First-principles data

According to PBEsol ΔSCF on r2SCAN+rVV10 geometries, a surface In atom (bonded to 3 O, and to O of the adsorbate; 1.5 Å below the adsorbate-free surface's top heavy atom) beside reacted H2O (split into OH (on Ga and In) and H (on O)) on bare amorphous InGaZnO4 (coverage 0.86 per nm²) (remark: its lab check passed, but had no case like this; one small patch, and a learned potential made the glass; other products may be lower) has a core-level In 3d5/2 binding-energy shift (relative to the substrate's own line) of 0.78 eV.